Simulation summary

compound; case; functional; remark; result
outward diffusion of S at the Rh(111) surface; 1.8 S atoms/nm², from its most stable site up to 2.15 Å deep to that on the surface; rev-vdW-DF2 + harmonic transition-state theory; "not checked against measurements; a host atom moved far off its site; the saddle leads to a state with a displaced host atom"; "log₁₀ rate constant (s⁻¹) at 200 °C 10.9; log₁₀ rate constant (s⁻¹) at 300 °C 11.3; log₁₀ rate constant (s⁻¹) at 400 °C 11.5"
thermal ALD of Ru on Ru(0001) from Ru(Me-amd)2(CO)2, then (CH3)2NNH2; doses: 10 Pa for 2 s then 100 Pa for 10 s, with 5 s purges, Me-amd: N,N'-dimethylacetamidinate; a mean-field microkinetic model on rev-vdW-DF2 (worse than guessing on published processes); "this model missed its lab check; the model has no sink for the precursor's carbon, so any that stays limits growth; self-limited growth, with solid C favoured"; net Ru atom uptake per ALD cycle at 400 °C 1.1 atoms/nm²
amorphous MgAl2O4; reaction Mg-O + H2O → Mg-OH + H-O of one molecule with one Mg-O bond, at one 2.08 Å bond picked as typical, with the attacked Mg bonded to 5 O, and the leaving O to 1 Al and 3 Mg at angles of 89°, 109° and 128° to the bond; r²SCAN+rVV10; "barely checked against measurements; a learned potential made the glass; other bonds change too; probably about 0.2 eV too low, to judge by coupled cluster on molecules; the search is unsure in glasses with a metal; includes the molecule's move from another atom, where it may react more easily"; activation energy E_a from the lowest-energy pre-reaction state at the bond 0.84 eV
α-cristobalite SiO2(101) with 4.9 single silanols per nm²; "Si atom (in SiH2; bonded to 2 H, and to O of the surface) of the adsorbed product of the step O-SiH2(NEt2)* + H → O-SiH2* + HNEt2 (earlier: SiH2(NEt2)2 binds at O-H and loses NEt2 as HNEt2), coverage 0.61 per nm²"; HSE06 ΔSCF on r²SCAN+rVV10 geometries; "its lab check passed, but had no case like this; the product may have lower forms"; "E_B(Si 2p3/2) (adsorbate-free surface E_vac = 0, calibrated to one experimental line) 107.69 eV; Si 2p3/2 core-level shift with respect to the substrate line -1.00 eV"